First-principles data

* CaAgSeF (No. 129), holes in the valence band: HSE06 + SOC peak thermoelectric power factor per relaxation time at 300 K for a thermopower magnitude of 100 μV/K or more 16 ×10¹⁰ W/(m K² s)
* rock-salt LaSb (Fm-3m), electrons: HSE06 + SOC highest power factor normalised by the relaxation time at 300 K 2.8 ×10¹⁰ W/(m K² s), highest power factor normalised by the relaxation time at 600 K 10 ×10¹⁰ W/(m K² s), highest power factor normalised by the relaxation time at 900 K 22 ×10¹⁰ W/(m K² s)
* H5As3O10 (P-1), holes: HSE06 + SOC (remark: The holes are so heavy that they may hop rather than move in bands, which the calculation assumes) highest power factor normalised by the relaxation time at 300 K 8.3 ×10¹⁰ W/(m K² s), highest power factor normalised by the relaxation time at 600 K 12 ×10¹⁰ W/(m K² s), highest power factor normalised by the relaxation time at 900 K 13 ×10¹⁰ W/(m K² s)
* RbSb2 (No. 12), electron carriers: r²SCAN + SOC (remark: The undoped crystal's own electrons and holes change the coefficient by 10 μV/K or more up to 10¹⁸ per cm³ at 600 K and up to 10¹⁹ at 900 K, and the second set's often at heavier doping and lower temperature too. Those values hang on the gap, and on giving electrons and holes the same relaxation time. r2SCAN usually makes a gap too narrow. HSE06 gives these bands a gap of 0.83 eV) peak thermoelectric power factor per relaxation time at 300 K for a thermopower magnitude of 100 μV/K or more 13 ×10¹⁰ W/(m K² s)